Crystal, Symmetry, System, Method, Remark, Result
bare TiN(100) slab, -, "reaction MoO2Cl2 → MoO2Cl2* (between the inhibitors) at a full inhibitor layer of benzotriazole (bound by benzotriazole → C6H4N3* + ½ H2; 5.0 per nm²), less one molecule per cell,, 1.78 nm² cell", r2SCAN+rVV10, not checked against measurements; the top may be a constrained point on the way into the layer, apparent activation energy relative to the separated reactants 0.57 eV
amorphous InGaZnO4 surface at a coverage of 6.9 OH per nm², -, "C atom (bonded to 2 O and C) of intact adsorbed acetic acid, coverage 0.86 per nm²", PBEsol ΔSCF on r2SCAN+rVV10 geometries, "not checked against measurements; one small patch, and a learned potential made the glass; the surface is metastable, as it has a lower form; less sure, as electrons probably drifted into a level that the hole pulls down", C 1s core-level shift (CLS) from the line of C with bonds to 2 O and to C in gas-phase AcOH -1.33 eV
calcium disilicide (CaSi2), R-3m, "Ca lattice sites left vacant at random, 6.1 per 100 lattice sites, or 18% of the Ca sites, atoms at rest, averaged over directions", r2SCAN + Kubo-Greenwood on PBEsol geometries, "not checked against measurements; over 15% unsure, as the sampled cells differ", ρ_res 265 μΩ-cm; residual electrical resistivity normalized by defect concentration 44 μΩ cm per % of sites
"hydroxylated monoclinic ZrO2(-111), with 4.5 bridging OH per nm²", -, "reaction O-H* + Hf(NMe2)4 → O-Hf(NMe2)3* + HNMe2 (Hf(NMe2)4 = tetrakis(dimethylamido)hafnium) at a full inhibitor layer of butanal (bound by butanal + H* → C4H9O*; 3.0 per nm²), 1.33 nm² cell", optB88-vdW//r2SCAN+rVV10, not checked against measurements; an unconfirmed saddle, "apparent activation energy relative to the separated reactants 0.13 eV; transition-state energy relative to the adsorbed state 1.17 eV; change in transition-state energy on inhibition, inhibited minus uninhibited, most favourable site on each surface 2.34 eV"
pristine W(100), -, "one impact of a neutral 8 eV He atom, incident along the normal, on a line that passes 0.55 Å from W at the top and 1.49 Å from W 1.5 Å below the top, slab at 0 K, at the moment of the greatest force on the projectile", r2SCAN+rVV10 on r2SCAN geometries, "not checked against measurements; one trajectory, not a mean", PE vs. resting slab + distant projectile 6.81 eV
the gas-phase dissociation Ru(MeCp) → Ru + MeCp, -, -, PBE0-D3(BJ)//ωB97X-D3(BJ), not checked against measurements; an atom's spin-orbit lowering may be too small, bond dissociation energy D_0 3.02 eV
Ti-terminated C49 TiSi2(010) / 3.2 O atoms per nm² / Si2-terminated C49 TiSi2(010) junction, -, "listed from the bottom up, close-packed rows parallel", r2SCAN + Landauer transport, this method missed its lab check on sharp joins of pure metals; an idealized interface; may not be converged, specific resistance 11.6 fΩ m²; average electron reflection coefficient 71.4 %; areal Landauer conductance 0.06133 ×10¹⁵ S/m²
gas-phase reaction Ti(OMe)4(NH3) → Ti(OMe)4 + NH3, -, -, PBE0-D3(BJ), -, "r(Ti-N), leaving ligand, reactant geometry 2.296 Å; total Wiberg-Mayer bond order to the leaving ligand 0.28; relaxed bond force constant k_relaxed for the bond that dissociates 77 N/m; Bader fragment charge of the leaving ligand before dissociation 0.09 e; electronic dissociation energy to frozen fragments 93 kJ mol⁻¹"
Ca/Ta co-doped rocksalt GaN with 4.17% Ca and 2.08% Ta on the cation sites, -, "stress-free, one quasi-random Ga45Ca2TaN48 cell", HSE06 on r2SCAN+rVV10 geometries, not checked against measurements, "VBM relative to wurtzite, aligned at the anions 0.11 eV; LUMO level relative to the wurtzite phase's LUMO, aligned at the anions -1.21 eV"
dititanium nitride (Ti2N), P42/mnm, "vacancy-mediated migration of Sn, on Ti's site, paired with a vacancy of Ti", r2SCAN, not checked against measurements; the host rearranges differently round the pair and the lone vacancy, binding energy of the solute–vacancy pair (positive values mean binding) 1.64 eV
amorphous Si3N4 surface with 4.3 NH2 nm⁻² and 4.3 NH nm⁻², -, "tetrakis(dimethylamido)hafnium adsorbed on a full inhibitor layer of dichlorodimethylsilane (bound by SiMe2Cl2 + H* → SiC2H6Cl* + HCl; 2.6 per nm²), less one molecule per cell,, 1.16 nm² cell", r2SCAN+rVV10, not checked against measurements; one patch of a glass that a learned potential made; the slab has a lower form, non-dissociative adsorption energy (negative if bound) -0.89 eV
a-In-Ga-O (cation ratio In:Ga = 1:1), -, "Ga atom (bonded to 4 O; 3.56 Å from the defect) at interstitial H (charge -1; as a hydroxyl; nearest metals In at 2.7 Å, In at 2.7 Å, Ga at 2.9 Å, In at 3.0 Å and In at 3.0 Å)", r2SCAN, "not checked against measurements; a learned potential made the glass; metals trap two of the electrons, and in HSE06 such forms are almost never as stable as charge +1; without the cell's charged background, about 0.2 eV higher per unit of positive charge; with the core hole its sign may differ", "Ga 1s binding energy shift in the initial-state approximation, relative to the Ga mean in the pristine film 0.04 eV; Ga 1s binding energy shift without final-state effects, relative to the same atom in the absence of the defect 0.05 eV"
one Cr atom on free-standing monolayer graphene with a pore from four removed atoms (one C and its three nearest neighbours) edged by 6 atoms each bearing one H, -, -, r2SCAN+rVV10, not checked against measurements; a lower path may be missing; may not be converged; leaving the opening costs more, activation energy for penetration of the sheet from the site where it lands 0.32 eV
molybdenum monophosphide (MoP), P-6m2, "freestanding [10-10]-oriented nanowire, 1.2 nm in diameter,, 44 atoms per repeat, as Mo22P22", r2SCAN, "magnetic here, unlike the bulk, perhaps spuriously", average relaxation-induced bond strain with respect to the ideal as-cut geometry -0.6 %; maximum wire width measured from nucleus to nucleus 11.3 Å
clean molybdenum (110) surface, -, "ordered monolayer of the alkyne C10H18 (R-C≡CH → RCC* + ½ H2, R = octyl), 3.58 molecules per nm², 1 per cell", rev-vdW-DF2, not checked against measurements, grafting energy per molecule from the vapour onto the ungrafted surface (favourable when negative) -4.09 eV; area-normalised energy of reaction between the uncoated substrate and the vapour (negative when exothermic) -14.6 eV/nm²; work function Φ of the uncoated substrate 4.86 eV
the gas-phase dissociation AcOtBu → (CH3)3COC(O)CH2 + H, -, parent molecule: tert-butyl acetate, r2SCAN-D4//ωB97X-D3(BJ), not checked against measurements, bond dissociation energy D_0 3.95 eV
bixbyite diindium trioxide, -, "defect pair of N on the O site and an O vacancy, charge +1, C1 symmetry, local vibrational mode: the only one", r2SCAN, -, fractional contribution of the defect's nitrogen atom to the kinetic energy of the mode 0.81; angle of the mode eigenvector to a ⟨100⟩ axis at the defect's nitrogen atom 24 deg
zinc blende GeSi, -, "Al on the Ge site, with the pure elements as reservoirs", rev-vdW-DF2 with HSE06 band edges, not checked against measurements, formation energy ΔEf with the Fermi level at the center of the bandgap 0.40 eV; equilibrium charge state for a mid-gap Fermi level -1 e
gallium mononitride (GaN), -, "defect pair of Mn on the Ga site and the H interstitial, charge +1, Cs symmetry, local vibrational mode: the highest of 4, mainly a stretch of N-H", r2SCAN, -, anharmonic fundamental wavenumber without mode coupling 3250 1/cm; first overtone ν02 (anharmonic) 6337 1/cm; anharmonic fundamental ν01 after H → D isotopic substitution 2398 1/cm; anharmonic H/D frequency ratio 1.355; relative frequency shift due to anharmonicity Δν_anh/ν_harm -4.8 %
gas-phase reaction SnCl2(NH2)2 → SnCl2(NH2) + NH2, -, -, a collision-limit estimate on ωB97M(2)//PBE0-D3(BJ), not checked against measurements, "upper-bound log10 k(p→∞) at 200 °C, with k in s⁻¹ -15.7; upper-bound log10 k(p→∞) at 300 °C, with k in s⁻¹ -9.8; upper-bound log10 k(p→∞) at 400 °C, with k in s⁻¹ -5.7"
gas-phase EI fragmentation pathway MoOF2 + e⁻ → MoOF + F⁺ + 2e⁻, -, -, ωB97M-V//ωB97X-D3(BJ), not checked against measurements, thermochemical reaction threshold ΔE(0 K) 23.01 eV
"hydroxylated monoclinic-phase HfO2 (-111), OH site density 2.3 per nm² terminal plus 2.3 per nm² bridging", -, "reaction O-H* + Hf(MeCp)2Me(OMe) → O-Hf(MeCp)2(OMe)* + CH4 (first ligand exchange), 1.31 nm² cell", ωB97M-V//r2SCAN+rVV10, not checked against measurements; other bonds change too, reaction energy from separated reactants to separated products -2.85 eV; reaction energy excluding product desorption (separated reactants to adsorbed products) -3.25 eV; E_des (product) 0.40 eV
cubic diamond (carbon), -, "substitutional vanadium, charge +1, V relaxed off the site, no free-carrier scattering", r2SCAN + T-matrix and Boltzmann transport, "this method missed its lab check on dopants that give free carriers; rough, as it's largely extrapolated to long waves", "kL (300 K, defect conc. 1e21 cm⁻³) 193 W/(m K)"
the reaction SiH3N(CH3)2* → SiH2N(CH3)2* + H* on Si-terminated Mo5Si3(110), -, -, harmonic transition-state theory on r2SCAN+rVV10//rev-vdW-DF2, the same calculation in rev-vdW-DF2 missed its lab check on barriers; no saddle was found on the path, log₁₀ of the forward rate constant kf (s⁻¹) at 200 °C 13.0; log₁₀ of the forward rate constant kf (s⁻¹) at 300 °C 13.0; log₁₀ of the forward rate constant kf (s⁻¹) at 400 °C 13.1; log10 of the backward rate constant in site⁻¹ s⁻¹ at 300 °C and unit coverages 7.1; common logarithm of the reaction probability per molecule striking the surface from the gas at 300 °C 0.0